Q: What does mBEEF give for neutral Snᵢ in MgYSn₂ (space group I4/mmm, No. 139) (36-atom cell)?
A: The D(E) averaged from about 0.4 eV below to about 0.4 eV above E_F is 0.451 states/eV per atom.

Q: What does HSE06 give for neutral V_C (site 1 of 2) in Zr₈In₂C₃N₃ (space group P-3m1, No. 164) (48-atom cell)?
A: The D(E) averaged from about 0.4 eV below to about 0.4 eV above E_F is 0.265 states/eV per atom.

Task: estimate the BEEF-vdW result for Ta₅Mo₄ (space group P-3m1, No. 164).
Answer: D(E) averaged from about 0.4 eV below to about 0.4 eV above E_F 0.821 states/eV per atom

Q: What does LDA give for Sn_Al (site 1 of 3) in GaAl₃N₂As₂ (space group Pm, No. 6) (1 in 12)?
A: The D(E) averaged from about 0.4 eV below to about 0.4 eV above E_F is 0.109 states/eV per atom.

Task: estimate the PBEsol result for neutral V_Au in CaAuCuGe₂ (space group I-4m2, No. 119) (25-atom cell).
Answer: D(E) averaged from about 0.4 eV below to about 0.4 eV above E_F 0.385 states/eV per atom

Q: What does mBEEF give for a neutral Se vacancy (site 8 of 8) in Ta3WSe8 (space group Cm) (36-atom cell)?
A: The D(E) averaged from about 0.4 eV below to about 0.4 eV above E_F is 0.338 states/eV per atom.

Q: What does r2SCAN give for Ca₂Ni₂Zn (space group Immm, No. 71)?
A: The D(E) averaged from about 0.4 eV below to about 0.4 eV above E_F is 0.519 states/eV per atom.

Task: estimate the r2SCAN result for ZrTi3Nb3 (space group P21/m).
Answer: D(E) averaged from about 0.4 eV below to about 0.4 eV above E_F 1.360 states/eV per atom

Task: estimate the AM05 result for Pb substituting for In (site 3 of 5) in In5N3P2 (space group Cm) (1 in 15).
Answer: D(E) averaged from about 0.4 eV below to about 0.4 eV above E_F 0.118 states/eV per atom

Task: estimate the rVV10 result for Pb substituting for Ti in 1T-TiSe2 (space group P-3m1) (1 in 9).
Answer: D(E) averaged from about 0.4 eV below to about 0.4 eV above E_F 0.407 states/eV per atom

Q: What does HSE06 give for neutral V_O in Ca₃InO (space group Pm-3m, No. 221) (35-atom cell)?
A: The D(E) averaged from about 0.4 eV below to about 0.4 eV above E_F is 0.496 states/eV per atom.

Task: estimate the r2SCAN result for neutral V_Rh in MgRh₄In₃ (space group I4/mmm, No. 139) (32-atom cell).
Answer: D(E) averaged from about 0.4 eV below to about 0.4 eV above E_F 0.293 states/eV per atom

Task: estimate the HSE12s result for Co substituting for Ru in CaRu2Ga3 (space group Cmcm) (1 in 8).
Answer: D(E) averaged from about 0.4 eV below to about 0.4 eV above E_F 0.406 states/eV per atom

Task: estimate the v2-sregTM result for Mg₃Pd₂AuGa₃ (space group P-62m, No. 189) (remark: doubtful).
Answer: D(E) averaged from about 0.4 eV below to about 0.4 eV above E_F 0.318 states/eV per atom

Q: What does r2SCAN give for Cu₂AgIn₂Sn (space group P-4m2, No. 115)?
A: The D(E) averaged from about 0.4 eV below to about 0.4 eV above E_F is 0.330 states/eV per atom.

Q: What does HSE06 give for FeGa₅ (space group I4/mcm, No. 140)?
A: The D(E) averaged from about 0.4 eV below to about 0.4 eV above E_F is 0.315 states/eV per atom, the spin polarization P close to the Fermi level is -35.86 % and the maximum site-projected spin moment is 2.705 μB.

Q: What does LDA give for Y₂Ni₂Al₃Ga (space group Cm, No. 8)?
A: The D(E) averaged from about 0.4 eV below to about 0.4 eV above E_F is 0.458 states/eV per atom.

Task: estimate the HSE06 result for PdAuSn4 (space group P4/mmm).
Answer: D(E) averaged from about 0.4 eV below to about 0.4 eV above E_F 0.364 states/eV per atom

Task: estimate the HSEsol result for neutral Cu_Si in TiCuGeSi (space group P4/nmm, No. 129) (32-atom cell).
Answer: D(E) averaged from about 0.4 eV below to about 0.4 eV above E_F 0.378 states/eV per atom

Task: estimate the LDA result for Ir substituting for Al in B20 PtAl (space group P213) (1 in 32).
Answer: D(E) averaged from about 0.4 eV below to about 0.4 eV above E_F 0.274 states/eV per atom

Task: estimate the PBEsol result for neutral Zrᵢ in Ba₃ZrTa₂O₉ (space group P4/mmm, No. 123) (30-atom cell).
Answer: D(E) averaged from about 0.4 eV below to about 0.4 eV above E_F 0.258 states/eV per atom

Task: estimate the r2SCAN result for Pt_Cu (site 1 of 2) in MnAu₃Cu₄ (space group Pmma, No. 51) (1 in 16).
Answer: D(E) averaged from about 0.4 eV below to about 0.4 eV above E_F 0.329 states/eV per atom, spin polarization P close to the Fermi level -13.26 %, net magnetic moment of the simulation cell (spin only) 17.28 μB and maximum site-projected spin moment 4.205 μB

Q: What does HSE12s give for Hg_Ag in AgCu₂SbSe₄ (space group I-42m, No. 121) (1 in 4)?
A: The D(E) averaged from about 0.4 eV below to about 0.4 eV above E_F is 0.176 states/eV per atom.

Q: What does r2SCAN give for a neutral Ti vacancy in MgZr3Ti2 (space group P4/mmm) (24-atom cell)?
A: The D(E) averaged from about 0.4 eV below to about 0.4 eV above E_F is 1.014 states/eV per atom.